Simulation summary

At the PBEsol + Boltzmann transport level, face-centred cubic rhodium (110) with a thin melt-quenched Al$_{2}$O$_{3}$ cap layer (49 atoms/nm² layer, averaged over 2 samples, 123 Å² surface cell) (remark: the same calculation in r2SCAN missed its lab check; a learned potential made the layer) shows a non-specularity 1 − p of electron scattering (0 if specular) of 0.736, a thickness-normalized surface resistivity contribution, Δρ·t per surface, thick film, current-direction average of 4.42 μΩ cm nm, a surface-scattering contribution to the resistivity–thickness product per surface, thick-film limit, current along [1-10] of 3.39 μΩ cm nm and a surface-scattering contribution to the resistivity–thickness product per surface, thick-film limit, current along [001] of 5.44 μΩ cm nm. According to HISS, a V_N center near the BN (hexagonal)/WSe$_{2}$ (monolayer) interface (1.9 Å into the h-BN from interface 1, total charge +1, reaction: the N vacancy + H2 → 2 H on its cations) (remark: one path at one site in one model; an end point may not be fully relaxed; may include a change elsewhere in the stack; not checked against measurements) has an E$_{a}$ (forward) of 0.17 eV, a reverse activation energy of 2.23 eV and an energy of reaction (final minus initial state) of -2.06 eV. At the r2SCAN level, an extra Cu atom in amorphous Si2N2O (charge 0, mean over cells' lowest sites) (remark: this method missed its lab check; a learned potential made the glass; charge or spin leaves the guest in some cells; an electronic state is unsure; the guest binds to a flaw of the glass in some cells) shows a shortest interatomic distance from Cu of 1.99 angstrom. According to r²SCAN+rVV10, a single Mo adatom on Ta(110) with Ru in a quarter of its top layer (remark: a lower site may have been missed; the added element's arrangement is assumed) has a distance to the closest Ru atom at the energetically most favorable site of 2.38 angstrom, a perpendicular height over the clean surface's highest atom, in the most favorable site of 1.31 angstrom, a net atomic charge from Bader analysis at the most stable site of -0.38 e and an absolute Hirshfeld spin moment of the adatom at its most stable site of 0.00 Bohr magnetons. At the transition-state theory on optB88-vdW//r²SCAN+rVV10 level, the reaction MoCl5 → MoCl4* + Cl* at a full inhibitor layer of trimethoxy(phenyl)silane (bound by SiPh(OMe)3 → SiC9H13O3* + ½ H2; 1.3 per nm²) on clean (110) surface of molybdenum (1.54 nm² periodic slab, gas held at 10 Pa) (remark: not checked against measurements; an upper limit; with estimated vibrations) shows a log10 of the reactive sticking coefficient at 400 °C of 0.0. At the r²SCAN+rVV10 level, a shorted capacitor of polar (Pca21) Hf0.5Zr0.5O2 (001) between NiO2-ended LaNiO3(001) electrodes (8 cation planes thick, ordered alloy, cubic perovskite LaNiO3 strained to fit the film, abrupt single-domain model, polarization counted from cubic fluorite, at the interface that the polarization points toward) (remark: not checked against measurements; the electrode is strained by up to 6.2%; an electrode reconstructed) shows an areal density of Zr(film)–O(electrode) contacts of 11.4 per nm², a minimum d(Zr–O) across the interface (film Zr, electrode O) of 2.28 angstrom, a mean interfacial bond length between film Zr and electrode O of 2.36 angstrom, an areal density of Hf(film)–Ni(electrode) contacts of 11.4 per nm², a minimum d(Hf–Ni) across the interface (film Hf, electrode Ni) of 2.89 angstrom and a mean interfacial bond length between film Hf and electrode Ni of 3.09 angstrom. According to RPBE//r²SCAN+rVV10, the reaction Hf(NMe2)4 → Hf(NMe2)3* + NMe2* (dissociative adsorption) on clean (101) facet of anatase TiO$_{2}$ (surface supercell of 1.16 nm²) (remark: r2SCAN+rVV10 missed its lab check on barriers; a higher saddle may lie on the way; a lower path may exist; crowded by its periodic images) has an E$_{a}$ from the adsorbed state of 0.23 eV, an E$_{TS}$ relative to separated reactants of 0.72 eV, a reverse activation energy of 0.10 eV and a ΔE‡_overall, largest rise from any state to a subsequent one of 0.72 eV. At the r²SCAN+rVV10 on rev-vdW-DF2 geometries level, one Cd atom on defect-free freestanding single-layer 1H-TaS$_{2}$ (remark: this method missed its lab check; noisy, as this method makes the sheet falsely magnetic) shows an E$_{sheet}$ + E$_{free}$ atom − E$_{sheet}$+atom at the most stable site of 0.62 eV and a saddle-point energy for permeation relative to the free atom of 3.79 eV. At the transition-state theory on HSE06-D3(BJ)//r²SCAN+rVV10 level, the reaction N-H* + Ru(tmm)(CO)3 → N-Ru(CO)3(tmm·H)* (Ru(tmm)(CO)3 = tricarbonyl(trimethylenemethane)ruthenium) at a full inhibitor layer of dichlorodimethylsilane (bound by SiMe2Cl2 + H* → SiC2H6Cl* + HCl; 2.6 per nm²), less one molecule per cell, on amorphous Si$_{3}$N$_{4}$ film surface with NH$_{2}$ and NH site densities of 4.3 and 4.3 nm⁻², respectively (1.16 nm² periodic slab, gas held at 10 Pa) (remark: not checked against measurements; from a constrained structure, not a true saddle; its edge-sharing tetrahedra may be unusually reactive; one patch of a glass that a learned potential made; the product can fall back, so it assumes a further step that takes 1 s; the slab has a lower form; the true top may be higher; with estimated vibrations) shows a log10(net TOF / s⁻¹) at 150 °C, without competing reactions of -14.0, a log10(net TOF / s⁻¹) at 250 °C, without competing reactions of -13.9 and a log10(net TOF / s⁻¹) at 350 °C, without competing reactions of -13.9. At the r²SCAN + SOC level, La3Pd4Ge4 [Immm] (r2SCAN structure, axes a < b < c) shows a specific Sharvin conductance, (111) plane of 0.469 ×10¹⁵ S/m². According to r2SCAN, interstitial F in wurtzite GaN [P63mc] (charge +1) (remark: such values missed their lab check, which had only other elements) has an initial-state ΔBE(Ga 2p) vs. defect-free crystal (single atom at r = 3.4 Å from defect center) of 0.34 eV. At the ωB97X-D3(BJ) level, gaseous RuBr2(CO)⁻ (doublet, anion of: dibromo(carbonyl)ruthenium) shows a Hirshfeld charge on Ru of 0.10 e, a per-atom Br Hirshfeld charge of -0.41 e, a Hirshfeld charge of the carbonyl ligand of -0.27 e, an unpaired spin population on ruthenium from Hirshfeld analysis of 0.94, a Hirshfeld spin population ρ$_{spin}$ of each Br of 0.06 and a Hirshfeld spin population of the CO ligand of -0.05. According to HSE06 (partly with r²SCAN force constants) + T-matrix and Boltzmann transport, a germanium atom occupying an arsenic lattice site (GeAs) in ZB gallium arsenide (defects of charge -1 at 1 × 10²⁰ cm⁻³, no scattering by free electrons or holes) (remark: the same calculation in r2SCAN missed its lab check on dopants that give free carriers; the defect's scattering is probably a little low; the change in the bonds probably reaches beyond the atoms calculated) has a mean defect-induced phonon scattering rate at 0.5 THz of 0.0013 ns⁻¹, a mean defect-induced phonon scattering rate at 1 THz of 0.027 ns⁻¹, a mean defect-induced phonon scattering rate at 1.5 THz of 0.28 ns⁻¹, a mean defect-induced phonon scattering rate at 2 THz of 4.6 ns⁻¹, a mean defect-induced phonon scattering rate at 3 THz of 6.6 ns⁻¹ and a mean defect-induced phonon scattering rate at 4 THz of 0.25 ns⁻¹. At the r²SCAN+rVV10 level, single Cu atom on free-standing monolayer 1H-WS$_{2}$ with a single W vacancy (remark: this method missed its lab check) shows an E$_{sheet}$ + E$_{free}$ atom − E$_{sheet}$+atom at the most stable site of 5.25 eV, a saddle-point energy for permeation relative to the free atom of -5.16 eV, an energy at the most stable site relative to bulk Cu of -1.12 eV, a formation energy of the pass-through transition state, referenced to bulk Cu of -1.03 eV, an energy of the lowest-energy site referenced to the adatom on the pristine sheet of -3.80 eV and an energy at the through-sheet saddle point with respect to an adatom on the defect-free sheet of -3.72 eV. At the HSE06 (partly with r²SCAN force constants) + T-matrix and Boltzmann transport level, C on N's site in wurtzite AlN [P63mc] (neutral, 1 unpaired electron, averaged over directions) (remark: the same calculation in r2SCAN missed its lab check; leaves out scattering by the defect's spin or reorientation; from a small supercell, whose images affect the defect strongly) shows a defect concentration for a 10% reduction in lattice thermal conductivity at 300 K of 5.4e+18 per cm³ and a defect concentration for a 50% reduction in lattice thermal conductivity at 300 K of 7.5e+19 per cm³. According to HSE06, a Si dangling bond (backed by three Si, a centre of the Pb family) with added Cl near the interface of SiO$_{2}$/Si(001) interface (model 3) (0.9 angstroms inside the silicon from interface 1) (remark: one site in one model; shallow levels aren't counted; a lower structure may be missing) has a q for all E$_{F}$ within the Si band gap of 0.00 e. At the LDA level, perovskite SrHfO3 with 1 Mg for Hf and 2 Ta for Hf in 8 formula units (lowest arrangement found, stress-free, space group P-1) (remark: not checked against measurements) shows a calculated energy gap of 3.4 eV. At the r²SCAN + T-matrix and Boltzmann transport level, phosphorus in an interstitial position ($\mathrm{P_{i}}$) in zinc-blende Ge$_{0.5}$Si$_{0.5}$ (ordered structure, +1 charge state, defect concentration 1×10²⁰ cm⁻³, electron-phonon scattering neglected) (remark: this method missed its lab check on dopants that give free carriers; the real, disordered material conducts heat much less well; rough, as an atom is too loosely held to be harmonic) shows a κ$_{L}$ at 200 K of 74.8 W/(m·K), a κ$_{L}$ at 400 K of 41.9 W/(m·K) and a κ$_{L}$ at 600 K of 31.2 W/(m·K). At the r²SCAN with semicore states level, an O atom (bonded to 2 Ga and 1 Zn at 1.81 to 1.95 Å) in InGaZnO$_{4}$ quenched into the amorphous state at 3 K ps⁻¹ (defect-free, melt-quenched sample 4) (remark: such values missed their lab check; a learned potential made the glass) shows a ¹⁷O QCC (C_Q) of 4.94 MHz. At the RPBE//rev-vdW-DF2 level, the reaction Cu(CH3)* → Cu* + CH3* on Cu(111) shows a forward barrier E$_{a}$,fwd, referenced to the adsorbed reactant of 0.71 eV. At the r²SCAN+rVV10 level, an O atom (in C6H14O3V; bonded to V; accepting an H bond from O) of the adsorbed product of the step O-H* + VO(OiPr)3 → O-VO(OiPr)2* + iPrOH on α-cristobalite SiO$_{2}$(101) slab with single (Q3) silanols at a coverage of 4.9 nm⁻² (at a coverage of 0.61/nm²) (remark: the product may have lower forms) shows a d_O-V of 1.59 angstrom, a H-to-acceptor distance in the hydrogen bond received from oxygen of 2.07 angstrom and a perpendicular height above the outermost heavy atom of the adsorbate-free substrate of 1.6 angstrom. According to rev-vdW-DF2, Ir(CH$_{2}$CHCH$_{2}$)$_{3}$* + O* → Ir(CH$_{2}$CHCH$_{2}$)$_{2}$(CH$_{2}$CCH$_{2}$)* + OH* on Ir(111) (remark: a lower path, on which other bonds change too, may exist) has a C-H bond length in the transition state (breaking bond) of 1.32 angstrom, a H-O separation at the saddle point for the nascent bond of 1.39 angstrom, an imaginary frequency of the transition state (magnitude, rigid slab) of 1174 cm⁻¹, a net charge on the adsorbate at the saddle point (Bader partitioning) of -0.39 e and a ZPE(TS) − ZPE(reactant state) of -0.11 eV. At the scalar-relativistic Hartree-Fock level, an isolated pair of neutral Rb and Rh atoms (lowest electronic state found, relative to the separate atoms) (remark: not checked against measurements) shows a pair interaction energy at an interatomic distance of 0.7 Å of 823.1 eV, a pair interaction energy at an interatomic distance of 0.8 Å of 509.8 eV, a pair interaction energy at an interatomic distance of 0.9 Å of 313.5 eV, a pair interaction energy at an interatomic distance of 1 Å of 193.1 eV, a pair interaction energy at an interatomic distance of 1.1 Å of 121.0 eV and a pair interaction energy at an interatomic distance of 1.2 Å of 77.23 eV. According to HSE06, an arsenic atom occupying an oxygen lattice site (AsO) in rock-salt magnesium oxide (charge state -1) has an As self-force constant (same in all directions) of 25.7 eV/Å². At the ωB97M-V//ωB97X-D3(BJ) level, gaseous GeMe3(CH2tBu) (name: trimethyl(neopentyl)germane) (remark: not checked against measurements) shows a vertical IP of 9.45 eV and an AIE of 8.44 eV. According to detailed balance with unit sticking on r²SCAN+rVV10//rev-vdW-DF2, SiBr$_{4}$ adsorbate on NbSi$_{2}$(10-12), Si-terminated (remark: the same calculation in rev-vdW-DF2 missed its lab check on binding energies) has a log10 of the thermal desorption rate constant k$_{des}$ in s⁻¹ at 200 °C of 11.8, a log10 of the thermal desorption rate constant k$_{des}$ in s⁻¹ at 300 °C of 12.5 and a log10 of the thermal desorption rate constant k$_{des}$ in s⁻¹ at 400 °C of 13.0. At the r²SCAN-D4/SMD//B3LYP-D4 with no outer waters level, the aqueous conversion of [Ni(SO4)(OH)(H2O)4]⁻ (octahedral, triplet, ligand bound by 1 sulfuryl O) to [Ni(SO4)(OH)(H2O)3]⁻ (octahedral, triplet, ligand bound by 2 sulfuryl O) (balanced by liquid water; ligand, in any protonation state: sulfate) (remark: not checked against measurements) shows a standard Gibbs energy change at 25 °C of 7.5 kJ/mol. At the binary-encounter-Bethe (BEB) theory on Hartree-Fock orbitals with an ωB97M-V threshold level, gaseous AuMe2 (name: dimethylgold) (remark: not checked against measurements; Hartree-Fock's electronic state may differ from DFT's) shows a total EI cross section (70 eV) of 12.0 Å², a total EI cross section (100 eV) of 11.8 Å², a total EI cross section (200 eV) of 9.51 Å², a total EI cross section (500 eV) of 5.68 Å² and a total EI cross section (1000 eV) of 3.47 Å². According to r²SCAN+rVV10, the reaction HF(g) → HF(surface, split or whole) on initially bare Ge(100), with buckled dimers (p(2×2)), after adsorbing 0.8 HF per nm² (1.28 nm² cell) (remark: this method missed its lab check on metals) has an integral reaction energy at this coverage, averaged from zero coverage of -1.65 eV. At the PBEsol level, the 4-formula-unit perovskite SrTiO$_{3}$ cell containing 1 Zn in place of Ti and 1 vacant O site (zero-stress geometry with Cm symmetry, lowest-energy atomic arrangement found, axes chosen so that a$_{pc}$ ≤ b$_{pc}$ ≤ c$_{pc}$) (remark: not checked against measurements; the cell is polar, so this may be a frozen ferroelectric's response; omits the quantum motion that keeps real SrTiO3 non-polar; includes local shifts around the defects) shows a P$_{ion}$ (formal charges) of 20.1 μC/cm². At the rev-vdW-DF2 level, a single F atom adsorbed on Si-terminated C54 TiSi$_{2}$(111) at a precoverage of 17.6 Si nm⁻² (A = 1.36 nm²) (remark: the surface itself rearranges; the layer rearranges into a lower form than its reference; the layer has a lower arrangement that the search missed; the search may have missed a lower arrangement of the layer) shows a sum of net atomic Bader charges over the adsorbate of -0.87 e, an adsorbate-induced work function change of 0.22 eV and a highest harmonic wavenumber of the adsorbate of 612 cm⁻¹. At the LDA level, ZrO$_{2}$ in the monoclinic P21/c phase, Al substituting on 6.25% of cation sites and F on 3.12% of anion sites (0 GPa, Zr$_{30}$Al$_{2}$O$_{62}$F$_{2}$ quasirandom supercell, single configuration) (remark: not checked against measurements) shows a minimum pseudocubic lattice parameter of 5.076 angstrom, a pseudocubic lattice parameter b$_{pc}$, with a$_{pc}$ ≤ b$_{pc}$ ≤ c$_{pc}$ of 5.132 angstrom and a largest pseudocubic lattice parameter of 5.258 angstrom.